DFT results

crystal  symmetry  system  method  result
PtPb2  Fm-3m  -  DFT-PBEsol  average DOS within approximately ±0.2 eV of the Fermi level 0.486 states/eV per atom; average electron speed at the Fermi level 8.815 10⁵ m/s; GH 16.10 GPa; Hill Young's modulus EH 45.42 GPa; elastic stiffness coefficient c11 123.0 GPa; elastic stiffness coefficient c12 64.98 GPa
Sc4AsTe3  Cmmm  -  DFT (LDA)  average DOS within approximately ±0.2 eV of the Fermi level 0.527 states/eV per atom
Pt2Se3Te  P3m1  at 1 GPa  HSE06+D3(BJ)  average DOS within approximately ±0.2 eV of the Fermi level 0.217 states/eV per atom
YAu2Ga3  P6/mmm  on the lattice of YRh2Ga3  optB88-vdW  average DOS within approximately ±0.2 eV of the Fermi level 0.283 states/eV per atom
Cd5Se4Te  C2/m  -  hybrid DFT (HSE06)  average DOS within approximately ±0.2 eV of the Fermi level 0.065 states/eV per atom
Sc2NiP  Amm2  -  DFT-PBEsol  average DOS within approximately ±0.2 eV of the Fermi level 0.735 states/eV per atom; average electron speed at the Fermi level 2.406 10⁵ m/s; GH 70.18 GPa; Hill Young's modulus EH 175.9 GPa; VRH Poisson's ratio 0.253; longitudinal wave velocity of the polycrystalline aggregate 6.806 km/s
YAlSi  Cmcm  -  DFT-PBEsol  average DOS within approximately ±0.2 eV of the Fermi level 0.325 states/eV per atom; Drude ħω_p (rms average over x, y and z) 3.519 eV; direction-averaged ρλ 23.76 10⁻¹⁶ Ω m²
V3B4  Immm  +2% uniaxial strain along [100]  HISS  average DOS within approximately ±0.2 eV of the Fermi level 0.267 states/eV per atom; strain energy 6.908 meV atom⁻¹; uniaxial normal stress (compression negative) 13.51 GPa